Calculated properties

| crystal | case | theory | remark | result |
|---|---|---|---|---|
| amorphous In-Ga-Zn-O (In:Ga:Zn = 1:3:6) | O atom (bonded to 1 Ga and 3 Zn; 2.52 Å from the defect) at an O vacancy holding one H (charge -1; as H on metal; the missing O was bonded to 1 Ga and 3 Zn; nearest metals Zn at 1.4 Å, Zn at 1.4 Å, Zn at 1.6 Å, Zn at 3.4 Å and Zn at 3.4 Å) | HSE06 on r2SCAN geometries | such values missed their lab check; a learned potential made the glass; metals trap two of the electrons, and in HSE06 such forms are almost never as stable as charge +1; the sign means little, as η is near 1 | ¹⁷O quadrupole coupling C_Q (eQV_zz/h) 3.42 MHz |
| amorphous InGaZnO4 | O atom (bonded to 2 Ga and 1 Zn at 1.82 to 2.20 Å), defect-free, quenched sample 6 | r2SCAN with semicore states | such values missed their lab check; a learned potential made the glass | ¹⁷O quadrupole coupling C_Q (eQV_zz/h) 5.65 MHz |
| amorphous In-Ga-Zn-O (In:Ga:Zn = 1:3:2) | O atom (of a hydroxyl; neighbours Zn at 1.91 Å (which has 5 O), In at 2.10 Å (5 O); H at 0.981 Å; 0.98 Å from the defect) at interstitial H (charge -1; as a hydroxyl; nearest metals Zn at 2.4 Å, In at 2.7 Å, Ga at 2.7 Å, Zn at 2.7 Å and In at 2.8 Å) | DFT-r2SCAN | such values missed their lab check; a learned potential made the glass; metals trap two of the electrons, and in HSE06 such forms are almost never as stable as charge +1; includes a lasting rearrangement of the glass; the sign means little, as η is near 1 | ¹⁷O quadrupole coupling C_Q (eQV_zz/h) 5.75 MHz; electric field gradient asymmetry parameter 0.90 |
| amorphous In-Ga-Zn-O (In:Ga:Zn = 4:1:1) | O atom (bonded to 1 In, 1 Ga and 2 Zn; 3.07 Å from the defect) at interstitial H (charge -1; as a hydroxyl; nearest metals Ga at 2.5 Å, Zn at 2.7 Å, In at 2.7 Å, Zn at 3.1 Å and In at 3.2 Å) | DFT-r2SCAN | such values missed their lab check; a learned potential made the glass; it may ionize in a larger cell; metals trap two of the electrons, and in HSE06 such forms are almost never as stable as charge +1 | ¹⁷O quadrupole coupling C_Q (eQV_zz/h) 4.04 MHz; electric field gradient asymmetry parameter 0.37 |